Relaxed structures from a DFT study of interstitial Cu at the Te core of the Frank partial of interstitial type in CdTe (F-43m)

They can include metastable forms and reference structures, such as a clean host or a free molecule. Learned potentials proposed many of the starting structures, and made any amorphous part.

The defect in the dipole's cell (Cd312CuTe312, charge -1), relaxed in r2SCAN:
625
Lattice="24.1519 -24.6526 0.0031 23.9229 24.6526 -0.1369 0 0 18.5481" pbc="T T T"
Cd 41.638 2.266 -0.079
Te 33.538 3.305 -0.07
Cd 28.026 4.218 -0.05
Cd 35.846 5.045 -0.072
Te 28.038 7.075 -0.086
Cd 22.581 8.002 -0.07
Te 22.663 10.854 -0.092
Cd 17.401 12.182 -0.066
Cd 25.426 -22.233 0.007
Cd 27.926 -18.447 -0.003
Te 27.925 -15.626 -0.014
Cd 30.628 -14.801 0.011
Cd 22.631 -14.667 -0.019
Te 30.625 -11.976 -0.017
Te 22.625 -11.833 -0.023
Cd 33.395 -11.375 -0.029
Cd 25.298 -10.866 -0.02
Te 33.348 -8.516 -0.029
Te 25.327 -8.024 -0.025
Cd 36.124 -7.961 -0.015
Cd 19.914 -7.163 -0.028
Cd 28.034 -7.13 -0.024
Te 12.218 -5.363 -0.005
Te 36.073 -5.081 0.025
Te 19.934 -4.305 -0.034
Te 28.089 -4.278 -0.024
Cd 14.545 -3.565 0.045
Cd 30.83 -3.446 -0.02
Cd 22.61 -3.32 -0.031
Te 14.304 -0.75 -0.013
Te 30.849 -0.558 0.008
Te 22.605 -0.462 -0.045
Cd 33.576 0.339 -0.013
Cd 25.324 0.445 -0.028
Te 3.898 1.421 0.017
Te 17.009 3.343 0.034
Te 25.304 3.299 -0.043
Cd 19.732 4.249 -0.019
Te 9.044 5.23 -0.039
Te 19.86 7.134 -0.05
Te 11.844 8.556 0.008
Cd 14.68 8.76 0.001
Te 14.625 11.637 -0.033
Cd 16.895 0.338 0.07
Cd 11.796 5.807 0.375
Cd 37.712 1.979 1.051
Cd 40.484 -1.383 2.013
Te 43.103 -2.35 2.115
Te 8.076 1.542 2.093
Cd 39.944 5.76 2.149
Cd 15.942 -7.586 2.249
Te 40.224 -5.814 2.185
Cd 42.976 -5.157 2.17
Te 16.028 -4.737 2.196
Cd 7.861 -1.26 2.161
Te 40.306 1.4 2.216
Cd 5.391 2.379 2.22
Cd 45.524 2.384 2.16
Cd 32.13 4.265 2.245
Te 37.384 4.506 2.228
Te 23.96 7.069 2.248
Te 32.096 7.167 2.206
Cd 26.662 8.002 2.234
Cd 34.553 8.664 2.151
Te 26.713 10.85 2.21
Te 34.68 11.507 2.167
Cd 21.371 11.866 2.231
Cd 29.379 11.864 2.194
Te 21.406 14.703 2.202
Te 29.413 14.712 2.178
Cd 24.098 15.602 2.192
Cd 31.992 15.913 2.18
Cd 16.071 16.021 2.221
Te 24.105 18.433 2.169
Cd 26.759 19.422 2.184
Cd 24.15 23.225 2.163
Te 24.236 -23.256 2.334
Te 21.39 -19.451 2.302
Cd 24.018 -18.435 2.308
Te 15.997 -16.075 2.302
Te 31.93 -15.803 2.309
Te 23.959 -15.606 2.301
Cd 18.591 -14.898 2.293
Cd 26.626 -14.66 2.309
Te 34.675 -12.38 2.315
Te 18.63 -12.062 2.285
Cd 13.282 -11.781 2.31
Te 26.626 -11.825 2.3
Cd 29.332 -10.963 2.301
Cd 21.248 -10.932 2.291
Te 37.412 -9.056 2.299
Te 13.42 -8.948 2.32
Te 21.29 -8.084 2.288
Te 29.354 -8.122 2.295
Cd 32.104 -7.38 2.284
Cd 23.962 -7.091 2.291
Te 8.1 -5.924 2.308
Cd 10.693 -4.79 2.277
Te 32.13 -4.509 2.299
Te 24.006 -4.241 2.285
Cd 18.548 -3.388 2.3
Cd 26.716 -3.332 2.294
Te 2.867 -2.397 2.341
Te 10.616 -1.998 2.258
Te 34.888 -0.891 2.348
Te 18.534 -0.508 2.28
Te 26.739 -0.477 2.29
Cd 29.465 0.418 2.323
Cd 21.218 0.469 2.275
Te 21.166 3.331 2.292
Te 29.433 3.284 2.268
Te 12.879 4.134 2.27
Cd 23.897 4.217 2.278
Cd 15.641 4.593 2.285
Te 5.067 5.196 2.284
Cd 7.742 6.023 2.332
Te 15.847 7.524 2.298
Cd 18.59 8.224 2.272
Te 18.643 11.084 2.252
Cd 13.326 12.729 2.286
Cd 34.913 -3.832 2.36
Cd 10.544 9.438 2.386
Cd 13.087 -0.405 2.507
Cd 37.062 0.017 4.008
Te 39.039 -2.058 4.342
Cd 44.38 -1.425 4.442
Cd 38.899 -4.845 4.506
Te 44.263 1.383 4.46
Te 41.375 5.073 4.477
Te 35.952 7.897 4.472
Cd 30.718 8.092 4.527
Cd 38.481 9.257 4.489
Te 22.684 10.867 4.546
Te 30.753 10.962 4.513
Cd 25.375 11.805 4.53
Cd 33.291 12.293 4.492
Te 25.43 14.648 4.508
Te 17.362 14.996 4.54
Cd 20.108 15.699 4.519
Cd 28.091 15.668 4.499
Te 20.117 18.518 4.487
Te 28.129 18.505 4.484
Cd 22.802 19.407 4.486
Te 22.852 22.234 4.46
Cd 25.602 -22.254 4.596
Te 25.319 -19.428 4.611
Cd 20.066 -18.525 4.616
Cd 27.971 -18.485 4.623
Te 19.989 -15.711 4.613
Te 27.932 -15.655 4.616
Cd 30.628 -14.814 4.615
Cd 22.623 -14.662 4.614
Te 14.686 -12.554 4.624
Te 30.622 -11.985 4.615
Te 22.616 -11.827 4.614
Cd 33.377 -11.325 4.62
Cd 17.236 -11.248 4.609
Cd 25.29 -10.861 4.613
Te 9.494 -9.525 4.622
Te 33.342 -8.481 4.614
Te 17.324 -8.401 4.593
Cd 12.026 -8.179 4.65
Te 25.325 -8.019 4.612
Cd 36.126 -7.957 4.625
Cd 19.911 -7.183 4.61
Cd 28.032 -7.126 4.613
Cd 6.805 -4.954 4.629
Te 19.957 -4.321 4.602
Te 28.087 -4.274 4.616
Cd 14.701 -4.105 4.588
Cd 30.83 -3.448 4.619
Cd 22.63 -3.314 4.607
Cd 4.189 -1.37 4.64
Te 14.856 -1.262 4.595
Te 30.847 -0.559 4.65
Te 22.636 -0.459 4.593
Cd 33.574 0.338 4.628
Cd 25.35 0.448 4.611
Cd 17.177 0.452 4.613
Te 11.846 1.25 4.578
Te 4.106 1.451 4.576
Cd 9.212 2.303 4.594
Cd 41.613 2.272 4.557
Te 25.319 3.302 4.592
Te 33.535 3.303 4.571
Te 16.979 3.381 4.604
Cd 28.038 4.221 4.587
Cd 19.712 4.258 4.598
Cd 35.844 5.041 4.57
Te 9.098 5.101 4.606
Cd 11.969 5.375 4.638
Te 19.879 7.142 4.584
Te 28.042 7.078 4.554
Cd 22.597 8.012 4.569
Te 11.842 8.265 4.62
Cd 14.628 8.739 4.604
Te 14.591 11.611 4.603
Cd 17.369 12.161 4.566
Te 12.123 -5.354 4.661
Te 36.072 -5.076 4.665
Te 6.905 -2.133 4.699
Cd 10.203 -1.175 4.872
Cd 37.705 1.979 5.691
Cd 12.954 -0.531 6.581
Cd 40.479 -1.383 6.659
Te 40.221 -5.818 6.823
Cd 42.974 -5.159 6.809
Te 43.098 -2.352 6.76
Cu 8.165 -1.261 6.798
Cd 45.542 2.386 6.75
Cd 39.942 5.763 6.792
Te 32.097 7.166 6.849
Cd 34.554 8.661 6.798
Te 34.678 11.504 6.817
Cd 29.386 11.881 6.83
Te 21.409 14.703 6.837
Te 29.434 14.731 6.816
Cd 24.101 15.602 6.824
Cd 32.016 15.938 6.795
Te 24.114 18.432 6.799
Cd 26.769 19.424 6.788
Cd 24.143 23.23 6.761
Te 24.254 -23.251 6.872
Te 21.389 -19.45 6.928
Cd 24.018 -18.439 6.915
Te 31.933 -15.806 6.92
Te 23.958 -15.609 6.927
Cd 18.589 -14.899 6.933
Cd 26.623 -14.658 6.92
Te 34.677 -12.4 6.919
Te 18.628 -12.063 6.936
Cd 13.286 -11.8 6.947
Te 26.622 -11.823 6.929
Cd 29.328 -10.963 6.926
Cd 21.246 -10.931 6.935
Te 37.41 -9.063 6.937
Te 21.287 -8.082 6.934
Te 29.351 -8.121 6.932
Cd 32.101 -7.377 6.94
Cd 23.96 -7.089 6.931
Te 8.163 -5.9 6.92
Te 32.128 -4.507 6.943
Te 24.006 -4.238 6.932
Cd 18.586 -3.393 6.921
Cd 26.716 -3.329 6.936
Te 2.854 -2.397 6.906
Te 18.601 -0.508 6.915
Te 26.738 -0.474 6.942
Cd 21.277 0.479 6.925
Te 40.3 1.398 6.859
Cd 5.414 2.34 6.934
Te 21.182 3.339 6.903
Te 29.433 3.285 6.911
Cd 23.912 4.227 6.907
Cd 32.131 4.264 6.888
Te 37.383 4.506 6.87
Cd 15.645 4.59 6.902
Te 5.093 5.167 6.929
Cd 7.762 6.023 6.889
Te 23.966 7.079 6.891
Te 15.851 7.518 6.908
Cd 26.669 8.012 6.872
Cd 18.593 8.225 6.894
Cd 10.554 9.412 6.87
Te 26.721 10.861 6.85
Te 18.644 11.084 6.881
Cd 21.372 11.867 6.861
Cd 13.325 12.722 6.926
Cd 16.068 16.017 6.856
Te 15.994 -16.072 6.95
Te 13.433 -8.966 6.96
Cd 15.969 -7.636 6.957
Te 16.08 -4.788 6.95
Cd 10.712 -4.637 7.001
Cd 34.912 -3.829 7.001
Te 34.888 -0.888 6.99
Cd 29.464 0.419 6.965
Te 8.031 1.318 6.966
Te 12.896 4.096 6.978
Te 10.601 -1.887 7.552
Cd 37.056 0.021 8.662
Te 6.872 -2.194 8.923
Te 14.667 -0.939 8.89
Cd 11.866 5.72 8.941
Te 39.027 -2.064 8.981
Cd 38.895 -4.852 9.143
Cd 44.402 -1.426 9.074
Te 44.296 1.384 9.069
Te 41.385 5.068 9.11
Te 35.956 7.897 9.117
Cd 38.478 9.27 9.137
Te 30.757 10.973 9.15
Cd 33.288 12.319 9.135
Te 25.422 14.643 9.145
Cd 28.084 15.656 9.134
Te 20.129 18.523 9.122
Te 28.103 18.491 9.109
Cd 22.815 19.415 9.114
Te 22.88 22.242 9.082
Cd 25.468 -22.248 9.201
Te 25.292 -19.42 9.235
Cd 20.072 -18.521 9.249
Cd 27.937 -18.462 9.209
Te 27.926 -15.639 9.234
Cd 30.625 -14.804 9.215
Cd 22.627 -14.666 9.244
Te 30.622 -11.98 9.242
Cd 25.291 -10.862 9.246
Te 33.344 -8.52 9.249
Cd 28.028 -7.127 9.249
Cd 6.772 -4.985 9.208
Cd 14.632 -3.829 9.181
Cd 4.198 -1.425 9.206
Cd 17.183 0.45 9.201
Te 3.939 1.399 9.161
Cd 41.645 2.269 9.177
Te 25.31 3.305 9.234
Te 33.537 3.304 9.212
Te 17.046 3.377 9.188
Cd 28.031 4.223 9.227
Cd 19.783 4.27 9.224
Cd 35.848 5.039 9.215
Te 9.08 5.192 9.245
Te 19.87 7.148 9.221
Te 28.042 7.081 9.193
Cd 22.593 8.017 9.209
Cd 30.717 8.1 9.167
Te 11.844 8.487 9.24
Cd 14.673 8.742 9.208
Te 22.675 10.868 9.185
Te 14.617 11.618 9.24
Cd 25.369 11.801 9.169
Cd 17.392 12.172 9.198
Te 17.371 15.003 9.176
Cd 20.117 15.704 9.155
Te 19.99 -15.706 9.254
Te 14.675 -12.542 9.281
Te 22.619 -11.83 9.252
Cd 33.392 -11.379 9.251
Cd 17.24 -11.271 9.271
Te 9.491 -9.497 9.259
Te 17.349 -8.424 9.286
Cd 12.047 -8.199 9.286
Te 25.321 -8.02 9.251
Cd 36.12 -7.966 9.261
Cd 19.922 -7.171 9.258
Te 12.197 -5.367 9.3
Te 36.068 -5.086 9.302
Te 19.953 -4.309 9.259
Te 28.085 -4.274 9.257
Cd 30.827 -3.444 9.26
Cd 22.629 -3.315 9.255
Te 30.844 -0.557 9.293
Te 22.625 -0.457 9.267
Cd 33.572 0.338 9.269
Cd 25.343 0.451 9.264
Cd 9.077 2.418 9.328
Cd 37.725 1.974 10.346
Te 11.78 2.022 10.976
Cd 40.481 -1.383 11.285
Cd 13.411 -0.434 11.286
Cd 42.973 -5.16 11.44
Te 43.1 -2.353 11.383
Cd 7.945 -1.371 11.361
Cd 45.514 2.378 11.394
Te 12.972 4.508 11.409
Cd 39.953 5.758 11.425
Cd 34.554 8.677 11.435
Te 29.448 14.746 11.449
Cd 32.022 15.995 11.43
Te 24.108 18.429 11.435
Cd 26.765 19.417 11.424
Cd 24.172 23.225 11.391
Te 24.227 -23.257 11.526
Cd 26.622 -14.657 11.549
Te 8.168 -5.827 11.533
Te 40.221 -5.825 11.458
Te 15.992 -4.663 11.533
Te 2.89 -2.401 11.523
Te 7.685 1.427 11.537
Te 40.331 1.4 11.483
Cd 5.055 2.41 11.517
Te 29.431 3.287 11.548
Cd 32.129 4.27 11.525
Cd 15.907 4.523 11.534
Te 37.392 4.505 11.509
Cd 7.69 6.093 11.521
Te 23.958 7.071 11.528
Te 32.098 7.173 11.485
Cd 26.663 8.011 11.51
Cd 18.56 8.191 11.537
Te 26.723 10.861 11.486
Te 18.617 11.051 11.523
Te 34.681 11.523 11.453
Cd 21.349 11.848 11.502
Cd 29.389 11.893 11.466
Te 21.396 14.687 11.475
Cd 24.089 15.595 11.46
Cd 16.063 16.01 11.493
Te 21.385 -19.457 11.563
Te 29.174 -19.426 11.551
Cd 24.011 -18.437 11.553
Te 16.006 -16.077 11.584
Te 31.901 -15.758 11.557
Te 23.958 -15.608 11.561
Cd 18.597 -14.894 11.581
Te 34.677 -12.43 11.577
Te 18.636 -12.059 11.598
Cd 13.282 -11.757 11.603
Te 26.625 -11.823 11.561
Cd 29.33 -10.963 11.559
Cd 21.253 -10.928 11.573
Te 37.407 -9.077 11.573
Te 13.421 -8.918 11.629
Te 21.29 -8.079 11.582
Te 29.354 -8.123 11.564
Cd 15.93 -7.523 11.563
Cd 32.105 -7.383 11.562
Cd 23.964 -7.09 11.574
Cd 10.749 -4.588 11.59
Te 32.13 -4.513 11.576
Te 24.001 -4.239 11.58
Cd 34.912 -3.835 11.637
Cd 18.55 -3.386 11.569
Cd 26.712 -3.332 11.577
Te 10.78 -1.737 11.611
Te 34.888 -0.894 11.628
Te 18.484 -0.498 11.573
Te 26.731 -0.476 11.589
Cd 29.458 0.42 11.607
Cd 21.191 0.464 11.571
Te 21.158 3.329 11.563
Cd 23.896 4.217 11.552
Te 15.791 7.457 11.553
Cd 10.534 9.375 11.613
Cd 13.32 12.708 11.557
Cd 37.061 0.013 13.292
Te 39.045 -2.059 13.619
Cd 44.392 -1.425 13.7
Te 44.292 1.385 13.724
Te 35.959 7.904 13.749
Te 28.08 18.465 13.75
Cd 22.798 19.408 13.747
Te 22.868 22.237 13.697
Cd 38.903 -4.845 13.778
Te 6.798 -2.275 13.799
Te 14.486 -0.955 13.816
Cd 41.639 2.267 13.823
Te 33.54 3.306 13.846
Cd 35.85 5.046 13.848
Te 41.385 5.066 13.75
Te 28.039 7.078 13.828
Cd 22.576 8 13.843
Cd 30.714 8.104 13.801
Cd 38.488 9.267 13.766
Te 22.665 10.853 13.82
Te 30.757 10.979 13.784
Cd 25.36 11.787 13.803
Cd 17.349 12.134 13.839
Cd 33.284 12.342 13.763
Te 25.41 14.629 13.779
Te 17.349 14.971 13.812
Cd 28.074 15.629 13.768
Cd 20.094 15.688 13.789
Te 20.114 18.51 13.756
Cd 25.406 -22.248 13.871
Te 25.275 -19.419 13.881
Cd 20.074 -18.532 13.886
Cd 27.915 -18.445 13.877
Te 20.005 -15.719 13.889
Te 27.905 -15.624 13.881
Cd 30.598 -14.789 13.874
Cd 22.637 -14.665 13.885
Te 14.697 -12.543 13.903
Te 30.621 -11.966 13.881
Te 22.628 -11.832 13.888
Cd 33.389 -11.35 13.883
Cd 17.228 -11.19 13.901
Cd 25.301 -10.867 13.885
Te 9.486 -9.468 13.89
Te 33.347 -8.501 13.883
Te 17.296 -8.337 13.911
Cd 12.007 -8.084 13.929
Te 25.332 -8.025 13.887
Cd 36.127 -7.963 13.897
Cd 19.901 -7.161 13.894
Cd 28.039 -7.132 13.887
Cd 6.771 -5.095 13.879
Te 36.076 -5.082 13.937
Te 19.919 -4.298 13.901
Te 28.09 -4.279 13.892
Cd 14.621 -3.799 13.859
Cd 30.831 -3.45 13.894
Cd 22.602 -3.315 13.893
Cd 4.122 -1.409 13.866
Te 30.848 -0.56 13.926
Te 22.577 -0.457 13.902
Cd 33.572 0.34 13.902
Cd 17.045 0.369 13.911
Cd 25.305 0.443 13.898
Te 3.88 1.409 13.866
Cd 8.8 2.304 13.925
Te 16.984 3.343 13.911
Te 25.303 3.298 13.872
Cd 19.74 4.248 13.886
Cd 28.025 4.22 13.863
Te 8.878 5.122 13.873
Cd 11.674 5.334 13.903
Te 19.847 7.129 13.86
Te 11.806 8.222 13.89
Cd 14.602 8.691 13.881
Te 14.572 11.562 13.876
Te 12.107 -5.245 13.967
Te 11.592 1.872 14.074
Cd 11.437 -0.993 14.223
Cd 37.728 1.975 14.967
Cd 40.5 -1.384 15.928
Te 43.122 -2.349 16.029
Cd 24.103 23.229 16.025
Te 40.227 -5.82 16.094
Cd 42.979 -5.156 16.079
Te 40.326 1.398 16.128
Cd 45.506 2.381 16.055
Te 37.394 4.502 16.142
Cd 39.953 5.76 16.066
Te 32.098 7.173 16.117
Cd 26.657 8.003 16.144
Cd 34.551 8.683 16.063
Te 26.717 10.853 16.12
Te 34.677 11.529 16.078
Cd 21.351 11.848 16.137
Cd 29.383 11.881 16.104
Te 21.389 14.686 16.108
Te 29.437 14.733 16.089
Cd 24.081 15.59 16.094
Cd 16.069 16.015 16.129
Cd 32.019 15.962 16.082
Te 24.085 18.422 16.069
Cd 26.742 19.399 16.064
Te 24.217 -23.252 16.216
Te 21.38 -19.455 16.209
Te 29.177 -19.405 16.208
Cd 24.004 -18.433 16.203
Te 16.005 -16.076 16.22
Te 31.898 -15.731 16.203
Te 23.96 -15.606 16.208
Cd 18.598 -14.898 16.201
Cd 26.624 -14.654 16.214
Te 34.68 -12.419 16.19
Te 18.64 -12.063 16.195
Cd 13.283 -11.761 16.205
Te 26.628 -11.822 16.208
Cd 29.335 -10.967 16.209
Cd 21.256 -10.928 16.206
Te 37.411 -9.07 16.208
Te 13.435 -8.923 16.207
Te 21.292 -8.08 16.202
Te 29.357 -8.126 16.207
Cd 15.907 -7.441 16.23
Cd 32.107 -7.383 16.206
Cd 23.965 -7.093 16.203
Te 8.166 -5.864 16.21
Te 32.132 -4.513 16.213
Te 24.002 -4.243 16.202
Cd 18.504 -3.373 16.213
Cd 26.712 -3.334 16.208
Te 2.811 -2.417 16.156
Cd 8.042 -1.415 16.183
Te 26.73 -0.479 16.207
Cd 29.457 0.419 16.235
Cd 21.133 0.452 16.214
Te 7.625 1.389 16.246
Cd 5.031 2.437 16.212
Te 21.148 3.32 16.203
Te 29.43 3.285 16.182
Cd 23.885 4.209 16.188
Cd 32.128 4.269 16.157
Cd 7.695 6.126 16.216
Te 23.952 7.063 16.16
Te 15.801 7.483 16.206
Cd 18.568 8.2 16.185
Cd 10.534 9.385 16.165
Te 18.619 11.058 16.158
Cd 13.325 12.715 16.201
Te 15.921 -4.584 16.258
Cd 10.692 -4.496 16.324
Cd 34.914 -3.833 16.271
Te 34.89 -0.893 16.258
Te 18.422 -0.493 16.264
Cd 15.851 4.545 16.282
Te 12.928 4.641 16.453
Te 10.743 -1.712 16.755
Te 11.981 2.07 16.98
Cd 37.064 0.015 17.92
Te 39.041 -2.061 18.247
Cd 9.316 2.469 18.196
Cd 38.901 -4.848 18.414
Cd 44.411 -1.427 18.356
Te 44.292 1.383 18.385
Te 41.386 5.065 18.39
Te 35.955 7.902 18.376
Cd 30.714 8.095 18.435
Cd 38.479 9.275 18.396
Te 30.754 10.968 18.421
Cd 25.356 11.78 18.438
Cd 33.284 12.319 18.401
Te 25.394 14.62 18.415
Cd 28.056 15.612 18.404
Cd 20.121 15.71 18.43
Te 28.033 18.444 18.395
Te 20.128 18.528 18.397
Cd 22.814 19.419 18.396
Te 22.891 22.246 18.377
Te 25.281 -19.408 18.526
Cd 20.073 -18.525 18.533
Te 19.995 -15.711 18.524
Te 14.675 -12.537 18.529
Cd 17.233 -11.25 18.508
Te 9.485 -9.497 18.54
Te 17.335 -8.402 18.484
Cd 12.039 -8.186 18.533
Cd 6.725 -5.139 18.524
Te 6.621 -2.328 18.458
Cd 3.982 -1.395 18.502
Te 17.375 15.013 18.45
